First-principles data

formula  symmetry  system  theory  result
beryllium peroxide  Pa-3, no. 205  +1% biaxial strain in the (001) plane  PET-OMAD-S (machine-learned potential)  strain energy per atom 1.362 meV/atom; average in-plane stress (tensile positive) 3.261 GPa
Sc3CoAl3Ge2  P-62m, no. 189  +0.5% biaxial strain in the (10-10) plane  GGA-PBEsol  average volume per atom 17 Å³/atom
barium triselenide  C2/m, no. 12  -  PET-OMat-S+D3(BJ) (machine-learned potential)  lowest zone-center optical phonon frequency (negative if imaginary) 54.11 cm-1
CoNi3Cu2Sn2  Fmmm, no. 69  -  r2SCAN+SOC  average DOS within approximately ±0.2 eV of the Fermi level 0.422 states/eV per atom